Calculated properties

Compound  Symmetry  Functional  Result
NiCoSi  No. 62  r2SCAN meta-GGA  bulk elastic modulus 210 GPa
AcNaTeSe  No. 160  r2SCAN+rVV10  shear modulus of elasticity 18 GPa; modulus of elasticity 45 GPa